DFT results

When N_O in zircon (ZrSiO4) (μ_tot(q = +3) = 2 μB, μ_tot(q = +2) = 1 μB, q = +2 in a metastable atomic configuration) is calculated with DD-r2SCAN (remark: one charge is never the lowest (negative U); the same atoms are lower as another defect), the ΔQ (+3/+2) is 3.75 amu^½ Å and the maximum displacement of any atom between the q = +3 and q = +2 geometries is 0.60 Å.

We ran DFT-HSE06 on P_Ga in zinc-blende gallium phosphide (F-43m) (total magnetic moment 0 μB for q = 0 and 1 μB for q = -1) and found that its ΔQ (0/-1) is 2.07 amu^½ Å and its maximum displacement of any atom between the q = 0 and q = -1 geometries is 0.21 Å.

We ran HISS on the (Va_Ga + S_As) complex in cubic gallium arsenide (total magnetic moment 1 μB for q = -1 and 0 μB for q = -2) and found that its ΔQ (-1/-2) is 4.01 amu^½ Å and its maximum displacement of any atom between the q = -1 and q = -2 geometries is 0.32 Å.

We ran DFT-HSE06 on Sc on Si's site next to interstitial C in 4H-SiC (P63mc) (on the quasi-cubic site of Si, net spin 0 μB at charge +1 and 1 μB at charge 0) and found that its ΔQ (+1/0) is 1.86 amu^½ Å and its maximum displacement of any atom between the q = +1 and q = 0 geometries is 0.22 Å.

When Pd_Ge in rutile germanium dioxide (total magnetic moment 0 μB for q = 0 and 1 μB for q = -1) is calculated with DFT-HSE06, the ΔQ (0/-1) is 1.20 amu^½ Å and the maximum displacement of any atom between the q = 0 and q = -1 geometries is 0.13 Å.

We ran DFT-HSE06 on an O vacancy near the interface of a Hf0.5Zr0.5O2 and SiO2 bilayer on Si(001), Hf0.5Zr0.5O2 outermost (0.2 Å into the Si from interface 4, the lower (001) face of Si against SiO2, at a site bonded to 2 Si) (remark: one site in one model; one charge is only metastable; this method missed its lab check; includes rebonding) and found that its ΔQ (0/-2) is 12.5 amu^½ Å.

When C_Al in 2H-aluminum nitride (total magnetic moment 1 μB for q = 0 and 0 μB for q = -1) is calculated with DFT-r2SCAN, the ΔQ (0/-1) is 1.92 amu^½ Å and the maximum displacement of any atom between the q = 0 and q = -1 geometries is 0.37 Å.

We ran DFT-HSE06 on N on O's site in hexagonal La2O3 (P-3m1) (net spin 1 μB at charge +6 and 0 μB at charge +5, in a metastable form at charge +5) (remark: it has rearranged away from the named sites; one charge is never the lowest (negative U); an unsure charge correction) and found that its ΔQ (+6/+5) is 3.25 amu^½ Å and its maximum displacement of any atom between the q = +6 and q = +5 geometries is 0.16 Å.

We ran DD-r2SCAN on Ge_Si in disilicon dinitride oxide (Cmc21) (total magnetic moment 0 μB for q = 0 and 1 μB for q = -1) (remark: one charge is never the lowest (negative U)) and found that its ΔQ (0/-1) is 3.83 amu^½ Å and its maximum displacement of any atom between the q = 0 and q = -1 geometries is 0.58 Å.

When Mg on Si's site next to P on Si's site in alpha-quartz SiO2 (P3221) (net spin 1 μB at charge +2 and 0 μB at charge +1) is calculated with DFT-HSE06 (remark: it has rearranged away from the named sites), the ΔQ (+2/+1) is 3.33 amu^½ Å and the maximum displacement of any atom between the q = +2 and q = +1 geometries is 0.44 Å.

When the (Va_O + Si_Hf) complex in monoclinic hafnium oxide (P21/c) (3-fold Hf-coordinated O site, mean distance 2.08 Å, total magnetic moment 0 μB for q = 0 and 1 μB for q = -1) is calculated with DFT-HSE06, the ΔQ (0/-1) is 5.43 amu^½ Å and the maximum displacement of any atom between the q = 0 and q = -1 geometries is 0.63 Å.

When the (Zn_Ga + N_O) complex in IGZO (P2/m) (cation-ordered structure, O site coordinated by 2 Ga + 2 Zn, average distance 1.99 Å, total magnetic moment 2 μB for q = 0 and 1 μB for q = -1, metastable configuration for q = -1) is calculated with DFT-HSE06 (remark: one charge is never the lowest (negative U); the pair isn't bound at some charges), the ΔQ (0/-1) is 2.10 amu^½ Å and the maximum displacement of any atom between the q = 0 and q = -1 geometries is 0.11 Å.